Calculated properties

When a neutral Cu vacancy (next to 3 Ga and 6 La) in LaCuGa (P31m) (27-atom cell) is calculated with r2SCAN meta-GGA, the density of states within about 0.4 eV of the Fermi level is 0.564 states/eV per atom.
When the neutral point defect V_Rh in La-Rh-Zn compound La2Rh3Zn (R-3m, no. 166) (supercell size: 24 atoms) is calculated with HSE06 hybrid DFT, the density of states within about 0.4 eV of the Fermi level is 0.379 states/eV per atom.